{"formula": "HfZrSn2Se8", "case": "sheet", "xc": "vdW-DF2", "remark": "doubtful", "vacuum work function [eV]": 6.1}
{"formula": "ZrSnS2Te2", "case": "2D form, under an in-plane biaxial strain of +1.5%", "xc": "r²SCAN", "remark": "doubtful", "vacuum work function [eV]": 5.3}
{"formula": "Nb2WMoS6Se2", "case": "sheet, +1.5% biaxial strain in its plane", "xc": "GGA-PBEsol", "vacuum work function [eV]": 6.0}
{"formula": "TaMoS4", "case": "sheet, -1.6% biaxial strain in its plane", "xc": "optB86b-vdW", "vacuum work function [eV]": 6.1}
{"formula": "WTaSe4", "case": "2D form, under an in-plane biaxial strain of +0.75%", "xc": "GGA-PBEsol", "vacuum work function [eV]": 5.4}
{"formula": "RhO2", "case": "sheet, on the lattice of PtO2", "xc": "rVV10", "vacuum work function [eV]": 7.0}
{"formula": "ZrHfSe2Te2", "case": "2D form, under an in-plane biaxial strain of +3.6%", "xc": "LDA", "remark": "doubtful", "vacuum work function [eV]": 5.0}
{"formula": "ReSTe", "case": "2D form", "xc": "GGA-PBEsol", "remark": "doubtful", "vacuum work function [eV]": 3.9}
{"formula": "CrTaTe4", "case": "sheet", "xc": "r²SCAN", "vacuum work function [eV]": 4.6}
{"formula": "TiSnSe4", "case": "sheet", "xc": "r²SCAN", "vacuum work function [eV]": 5.9}
{"formula": "In2SnTe4", "case": "2D form", "xc": "r²SCAN", "vacuum work function [eV]": 5.1}
{"formula": "Cr3Te4", "case": "2D form", "xc": "GGA-PBEsol", "vacuum work function [eV]": 4.9}